Simulation summary

Compound  Space group  Case  Theory  Remark  Result
one Ne atom on free-standing graphene with a 16-atom hole (four rings, fused as in pyrene) whose 10 rim atoms are replaced by O  -  in its physisorption well  r2SCAN+rVV10  -  distance from the centre plane of the sheet 0.85 Å; lateral offset from the center of the defect 1.83 Å; Bader net charge Q_Ne -0.01 e; minimum interatomic distance d_min between guest neon and the sheet's oxygen 3.12 Å; greatest distance by which a membrane atom is displaced 0.00 Å; net spin magnetisation 0.00 Bohr magnetons
ordered Ga0.75Al0.25P  P-43m  interstitial Mo atom (Mo(i)), an ordered alloy, in the growth that favours it most, with chemical potentials relative to the elements of -0.47 eV for Mo  r2SCAN with HSE06 band edges  a lower state may be missing; not checked against measurements  formation energy at the VBM for charge state +2 2.38 eV; formation energy at the VBM for charge state +1 2.85 eV; formation energy at the VBM for charge state 0 3.89 eV; defect formation energy with EF halfway between the VBM and CBM 3.89 eV
initially bare Si(100), with buckled dimers (p(2×2)), after adsorbing 6.8 N per nm²  -  removal of one surface atom as Si(g), 1.18 nm² cell  r2SCAN+rVV10  not checked against measurements; a rebuilt layer, which a real surface needn't reach; an upper bound  lowest-energy removal cost among the sites examined, any ligands taken off the surface 5.11 eV
adsorbed SiH3Cl → adsorbed SiH3 + adsorbed Cl on Ni/Si-terminated NiSi(111) bearing 1.3 iPr-amd ligands per nm²  -  1.54 nm² cell, iPr-amd: N,N'-diisopropylacetamidinate  rev-vdW-DF2  not checked against measurements; an adsorbed state may be short-lived  reaction energy at infinite separation of the adsorbed species -1.11 eV
θ-aluminum oxide  C2/m  Hf–Mg defect pair (Hf(Al)–Mg(Al)), in its lowest form at each charge  DD-r2SCAN  not checked against measurements  trace of the relaxation volume tensor for q = +1, EF at the VBM 17.1 Å³; trace of the relaxation volume tensor for q = +1, EF at the CBM 24.3 Å³
BN  F-43m  C on B's site next to C on B's site, charge -1, spin 1/2, about C1 symmetry, nucleus: B with 4 N at 1.55 to 1.59 Å, 2.61 Å from the atom with the most spin  HSE06  this charge is never the stable one  CQ(¹¹B) 0.59 MHz; quadrupole asymmetry parameter 0.22; spin-up minus spin-down electron count in the atom's Voronoi cell 0.021 electrons; s-orbital spin population in the atom's PAW sphere 0.005 electrons; local p-channel spin population (PAW-sphere projection) 0.015 electrons
α-cristobalite SiO2(101) surface with a single-silanol density of 4.9 nm⁻²  -  reaction O-VCl3* + NH3 → O-VCl2(NH2)* + HCl (co-reactant's ligand exchange; following O-H* + VCl4 → O-VCl3* + HCl; the grafted V is bonded to one O and one OH of the surface), 1.63 nm² cell  RPBE//r2SCAN+rVV10  not checked against measurements  reactant adsorption energy (negative if bound) -1.03 eV; E(separated products) − E(separated reactants) 0.22 eV; ΔE_rxn from the separated reactants to the separated products, at the most favourable site found 0.08 eV; reaction energy ΔE, separated reactants → adsorbed products (before desorption) 0.50 eV; ΔE_des of the gaseous product -0.28 eV
4H-SiC  P63mc  Mg on Si's site next to Si on C's site, on the quasi-cubic site of C and the quasi-cubic site of Si, net spin 1 μB at charge -1 and 0 μB at charge -2  DD-r2SCAN  the pair isn't bound at some charges  configuration coordinate displacement ΔQ for the -1/-2 transition 0.80 amu^½ Å; largest single-atom relaxation between charge states -1 and -2 0.06 Å